DFT results

HSE06 on r2SCAN geometries gives Ce_Zn-doped Zn2SnO4 (P4122) at 6.25% site fraction, 1.5×10²¹ Ce/cm³ (neutral dopants periodically arranged on sites of symmetry 2 with 4-fold oxygen coordination, undoped lattice constants from r2SCAN, SOC omitted) (remark: not checked against measurements; unreliable, as the coarse k-mesh may polarize the carriers falsely) a spin splitting of the valence band edge (minority minus majority) of 0.003 eV and a spin splitting of the conduction band edge (minority minus majority) of 0.034 eV.